Q: What does HSE06 give for BiAgPd3Ni3 (space group No. 38) (remark: doubtful)?
A: The energy of mixing from Pd6AgBi and Ni6AgBi in the P4/mmm structure is -124.2 meV/atom.